Simulation summary

Formula, System, Method, r2SCAN rms vibrational amplitude of Cu per Cartesian direction at 298 K [Å]
spinel CuTi₂S₄, element: Cu, "r2SCAN, harmonic", 0.096